PBE0-D3(BJ) on r2SCAN+rVV10 geometries run on amorphous Si52N56H16 (a model of Si-rich SiN:H at 13 at.% H concentration), reaction Si-H + H2O → Si-OH + H2 of one molecule with one Si-H bond, at one 1.48 Å bond picked as typical, with the attacked Si bonded to 1 H, 2 N and 1 Si, and the leaving H to 1 Si (remark: not checked against measurements; the glass is a bond-switching model) finished: energy of the pre-reaction complex relative to the gas-phase molecule and the bare glass = -0.15 eV
rev-vdW-DF2//r2SCAN+rVV10 run on HfCl4 adsorbed on chlorinated α-Al2O3(0001), with 5.1 terminal Cl and 5.1 bridging OH per nm², coverage 0.73 per nm², intact (remark: not checked against measurements) finished: energy of adsorption, negative when adsorption is favorable = -0.22 eV
HSE06 run on polar orthorhombic (Pca21) HfO2 with Zr on 50% of the cation sites, stress-free, one quasi-random Hf16Zr16O64 cell finished: computed energy gap (counting any defect levels) = 5.8 eV
r2SCAN+rVV10 run on adsorbed Cl2 on fluorinated monoclinic-phase HfO2(001) with a bridging F density of 7.6 nm⁻², molecularly adsorbed at 0.95 per nm² (remark: one of several forms of this termination; the surface is metastable, as it has a lower form) finished: minimum Cl-Hf distance between adsorbate Cl and surface Hf = 2.74 angstrom, largest change in chlorine-chlorine bond length on adsorption = 0.032 angstrom
ωB97M-V/SMD//B3LYP-D4 run on the aqueous cleavage of the Si-Si bond of Si(SiH3)(OH)F-SiH3 (a cluster model of silicon) by water, 3 further explicit waters, in pure water, associative path (remark: this method missed its lab check) finished: electronic energy of the pre-reaction complex with respect to the separated reactants = -34.2 kJ/mol, electronic energy of TS1 (Si–O bond formation and 2 H transfers) relative to the separated reactants = 14.3 kJ/mol, electronic energy of the intermediate adduct with respect to the isolated reactants = 4.0 kJ/mol, electronic energy of the second transition state relative to the separated reactants (Si-Si breaks and 3 H transfers) = 36.5 kJ/mol, E_elec(PC) rel. to isolated reactants = -142.9 kJ/mol
HSE06 on r2SCAN geometries run on amorphous In-Ga-Zn oxide (In:Ga:Zn = 10:1:1), O atom (bonded to 3 In and 1 Zn at 1.89 to 2.21 Å), defect-free, quenched sample 4 (remark: such values missed their lab check; a learned potential made the glass) finished: C_Q(¹⁷O) = -0.58 MHz
scalar-relativistic Hartree-Fock run on Br–Sb pair (neutral atoms, isolated), zero of energy at infinitely separated atoms, lowest electronic state obtained (remark: not checked against measurements) finished: interaction energy ΔE_int at 1.3 Å = 65.09 eV, interaction energy ΔE_int at 1.4 Å = 44.13 eV, interaction energy ΔE_int at 1.5 Å = 29.51 eV, interaction energy ΔE_int at 1.6 Å = 19.30 eV, interaction energy ΔE_int at 1.8 Å = 7.312 eV, interaction energy ΔE_int at 2 Å = 1.773 eV
rev-vdW-DF2 run on a single Ta adatom on TiN(111), with a full layer of O in the places of the next N (remark: the same calculation in r2SCAN+rVV10 missed its lab check on metal adatoms; an idealized termination) finished: E_b of the adatom relative to the free atom (negative = bound) = -6.240 eV
HSE06 on r2SCAN+rVV10 geometries run on the 180° domain wall on (110) in tetragonal BaTiO3, at -0.5% biaxial strain across the polar axis (remark: not checked against measurements) finished: computed energy gap (of a single domain, on the supercell's k-mesh) = 3.4 eV, computed energy gap (with the walls, on the supercell's k-mesh) = 3.5 eV, VBM shift relative to a single domain = -0.02 eV, conduction band minimum relative to that of a single domain = 0.06 eV
PBE0-D3(BJ)//ωB97X-D3(BJ) run on gas-phase dissociative ionization e⁻ + NEtMe → C2H5⁺ + NMe + 2 e⁻, parent molecule: ethylmethylaminyl radical (remark: not checked against measurements) finished: thermochemical onset at 0 K = 11.20 eV
HSE06 run on 4H-SiC (P6_3mc), interstitial titanium atom, lowest-energy configuration for each charge state (remark: not checked against measurements) finished: hydrostatic strain-induced shift in formation energy for charge state q = +2 at ΔV/V = -1.5%, with E_F at the valence band maximum = 268 meV, hydrostatic strain-induced shift in formation energy for charge state q = +2 at ΔV/V = +1.5%, with E_F at the valence band maximum = -259 meV, ΔE_form (-2% biaxial strain, (001) plane, q = +2, E_F at VBM) = 929 meV, ΔE_form (+2% biaxial strain, (001) plane, q = +2, E_F at VBM) = -526 meV, E_form(ε = -1%) − E_form(ε = 0), uniaxial σ ∥ [100], q = +2, E_F = E_V, lowest-energy orientation = 282 meV, E_form(ε = +1%) − E_form(ε = 0), uniaxial σ ∥ [100], q = +2, E_F = E_V, lowest-energy orientation = -73 meV
optB88-vdW//r2SCAN+rVV10 run on amorphous SiO2 with 4.1 OH/nm², reaction O-H* + Hf(MeCp)2Me(OMe) → O-Hf(MeCp)2(OMe)* + CH4 (Hf(MeCp)2Me(OMe) = methoxo(methyl)bis(methylcyclopentadienyl)hafnium) at a full inhibitor layer of butylphosphonic acid (bound by BuPO3H2 + OH* → PC4H10O3* + H2O; 3.4 per nm²), supercell area of 1.45 nm² (remark: not checked against measurements; from a constrained structure, not a true saddle; one patch of a glass that a learned potential made; the slab has a lower form) finished: energy of the transition state with respect to the separated reactants = 3.39 eV, activation energy from the adsorbed state = 4.74 eV, change in transition-state energy on inhibition, inhibited minus uninhibited, most favourable site on each surface = 4.45 eV
ωB97M-V/SMD//B3LYP-D4 run on the aqueous cleavage of the Ge-Si bond of GeH(GeH3)2-SiH3 (a cluster model of SiGe) by F⁻, 3 further explicit waters, etchant at 1 mol/L, direct path with no adduct (remark: this method missed its lab check; ωB97M-V's barriers for Ge and SiGe are far above those from measured etch rates) finished: Gibbs free energy barrier at 25 °C (largest rise from the reactants or any preceding minimum) = 174.5 kJ/mol, common logarithm of the transition-state theory (TST) rate per bond per second in 1 molar etchant at 25 °C = -17.8, log10 of the bimolecular Eyring rate constant per bond (L mol⁻¹ s⁻¹, 25 °C, dilute limit) = -17.8
ωB97M-V//ωB97X-D3(BJ) run on the gas-phase ion-pair formation e⁻ + GaMe2(NCO) → GaMe2⁺ + NCO⁻ + e⁻ (remark: not checked against measurements) finished: thermochemical onset at 0 K = 7.07 eV
scalar-relativistic r2SCAN run on Na–Pd pair (neutral atoms, isolated), lowest unrestricted SCF solution located finished: ⟨S^2⟩ at 1.1 Å separation = 0.75, ⟨S^2⟩ at 1.2 Å separation = 0.75, ⟨S^2⟩ at 1.3 Å separation = 0.76, ⟨S^2⟩ at 1.4 Å separation = 0.76, ⟨S^2⟩ at 1.5 Å separation = 0.76, ⟨S^2⟩ at 1.6 Å separation = 0.76
r2SCAN ΔSCF on r2SCAN+rVV10 geometries run on bare Rh(111) slab, surface Rh atom (bonded to H and 9 Rh, and to C of the adsorbate; level with the adsorbate-free surface's top heavy atom) beside reacted SiMe3Cl (split into C2H6Si (on Rh), CH3 (on Rh) and Cl (on Rh)), at a coverage of 1.01/nm² (remark: its lab check passed, but had no case like this; other products may be lower) finished: Fermi-referenced Rh 3d5/2 XPS binding energy calibrated to a single measured peak = 307.06 eV, rhodium 3d5/2 core-electron binding energy shift (ΔCEBE) from the same level in the substrate = -0.16 eV, initial-state component of the Rh 3d5/2 binding energy shift with respect to the substrate line = -0.26 eV, final-state component of the Rh 3d5/2 CLS (referenced to the substrate line) = 0.10 eV
scalar-relativistic r2SCAN run on Mg–V pair (neutral atoms, isolated), lowest-lying electronic state obtained finished: E_HOMO at R = 1 Å = -3.05 eV, E_HOMO at R = 1.1 Å = -3.12 eV, E_HOMO at R = 1.2 Å = -3.05 eV, E_HOMO at R = 1.3 Å = -3.06 eV, E_HOMO at R = 1.4 Å = -3.10 eV, E_HOMO at R = 1.5 Å = -3.37 eV
r2SCAN with HSE06 band edges run on GaInZnO4 (R3m), sodium substituting for zinc, using elemental reference phases for the atomic chemical potentials (remark: not checked against measurements) finished: defect formation energy at mid-gap = 1.59 eV, lowest-formation-energy charge state at midgap = -1 e
transition-state theory on rev-vdW-DF2//r2SCAN+rVV10 run on bare Cu(111), reaction HfCp(NMe2)3 → Hf(C5H5)(NMe2)2* + NMe2* (HfCp(NMe2)3 = (cyclopentadienyl)tris(dimethylamido)hafnium) at a full inhibitor layer of 1-hexyne (bound by BuCCH → C6H9* + ½ H2; 6.1 per nm²), 1.48 nm² cell, gas at 10 Pa (remark: not checked against measurements; a surface atom is drawn up, over an unknown barrier; from a constrained structure, not a true saddle; its electronic state is in doubt; the final products' energy is unknown; with estimated vibrations) finished: log10(net TOF / s⁻¹) at 150 °C, without competing reactions = -50.9, log10(net TOF / s⁻¹) at 250 °C, without competing reactions = -42.2, log10(net TOF / s⁻¹) at 350 °C, without competing reactions = -36.3
rev-vdW-DF2 run on MoO(NH)Cl3/β-Mo2N(001) (mixed Mo/N termination) finished: length of the N–H bond in the adsorbed state = 1.02 angstrom, length of the Mo–O bond in the adsorbed state = 1.84 angstrom
HSE06 on r2SCAN geometries run on ScN (Fm-3m), coherent twin boundary through the anions on (111) (remark: not checked against measurements) finished: planar fault energy = 1334 mJ/m²
PBEsol run on 4-atom gold cluster adsorbed on θ-TaN(0001) whose next N sites are all filled by NH, most stable cluster geometry obtained, surface reaction not included (remark: the same calculation in r2SCAN+rVV10 missed its lab check; a larger cell may hold a lower, longer shape; an idealized termination) finished: −E_form per atom of the adsorbed cluster, relative to isolated adatoms (positive = stable) = 0.86 eV, ΔE for detaching one adatom to infinite separation on the surface = 1.18 eV, energy per atom above the bulk-metal reference = 1.51 eV, E_b = (E_slab + n E_atom − E_cluster/slab)/n = 2.22 eV, energy to split into supported clusters of 2 and 2 atoms = 1.21 eV
dielectric-dependent range-separated hybrid r2SCAN run on Sn substituting for Bi in free-standing monolayer BiOCl (remark: one charge is never the lowest in HSE06 (negative U); such values missed their lab check) finished: E(+1/0) - E_VBM = 3.03 eV, donor ionization energy (+1/0) = 1.90 eV, (+1/0) transition level referenced to vacuum = -5.78 eV, acceptor ionization energy (0/-1) = 2.56 eV, E_CBM - E(0/-1) = 2.37 eV, (0/-1) transition level referenced to vacuum = -6.25 eV
PBEsol ΔSCF on r2SCAN+rVV10 geometries run on bare Ir(111) slab, Si atom (in ClSi; bonded to Cl, and to 3 Ir of the surface) of reacted SiCl2 (split into ClSi (on Ir) and Cl (on Ir)), at a coverage of 0.98/nm² (remark: not checked against measurements; other products may be lower) finished: Si 2p3/2 BE shift from Si with 2 bonded Cl neighbors in SiCl2 vapor (WF of the adsorbate-free surface added) = -3.67 eV